First-principles data

CdZnS2 in P-4m2, Al substituting for Cd, 1 in 8 by DFT (PBE) -> substitution energy E_sub 0.08 eV
IrMoO5 in Amm2, (010) surface, 9.9 Å film by SevenNet-0 (machine-learned potential) -> E_surf 0.43 J m-2
CoAs₂ (cobalt diarsenide) in P2₁/c, (0 1 0) surface, film thickness 8.7 Å by DFT (PBEsol) -> E_surf 1.47 J m-2
WTa in C2/m, (1 0 0) surface, film thickness 11.2 Å by DFT (PBEsol) -> work function 4.15 eV
HfTiW4 in F-43m, Nb substituting for W, 6.25% Nb by revPBE -> DOS near E_F (about ±0.4 eV) 0.514 states/eV per atom
SnSi3 in P3m1, (11-20) surface, 4.0 Å film, hydrogen-capped by LAK -> electron affinity 2.47 eV
Ga₂Li₂SiGe in P-4m2, neutral vacancy on the Si sublattice, 24-atom supercell by optB88-vdW -> DOS near E_F (about ±0.4 eV) 0.143 states/eV per atom
Cd₄TeSe₃ in Pm-3m by DFT (PBEsol) -> formation energy from the elements -0.39 eV atom⁻¹
AlGaN₂, (100)-oriented film, ~10 Å thick ({11-20} of the parent hexagonal lattice) by DFT (PBE) -> IP 5.85 eV
BiSbSeTe₂ in R3m by PET-OMat-S+D3(BJ) (machine-learned potential) -> elastic stiffness c44 31.37 GPa, Poisson's ratio (Hill) 0.284
CuPt in P3m1, substitutional Co on the Cu site (site 2 of 3), 8.33% Co doping by DFT-LDA -> DOS near E_F (about ±0.4 eV) 0.712 states/eV per atom, spin polarization around the Fermi energy -19.84 %, cell spin magnetic moment 1.823 μB, largest atomic spin magnetic moment 1.467 μB
SnCuF₆ in P-1, neutral vacancy on the F sublattice (site 3 of 3), 32-atom supercell by DFT (PBEsol) -> cell spin magnetic moment 3 μB, largest atomic spin magnetic moment 0.637 μB
Zr₂S₃Te in P3m1, neutral vacancy on the Te sublattice, 24-atom supercell by optB88-vdW (remark: doubtful) -> DOS near E_F (about ±0.4 eV) 0.373 states/eV per atom
GaInS₂, substitutional Ge on the Ga site in a sheet, 11.1% Ge doping by HSE06 hybrid DFT -> calculated maximum bandgap in the neighbourhood of the Fermi energy 1.278 eV, largest atomic spin magnetic moment 0.159 μB
WTa₄C₅ in I4/m, (1 0 0) surface, film thickness 10.6 Å by DFT (PBE) -> DOS near E_F (about ±0.2 eV) 0.330 states/eV per atom
In2GaSb3 in Imm2, (100) surface, 9.0 Å film by AM05 -> IP 4.43 eV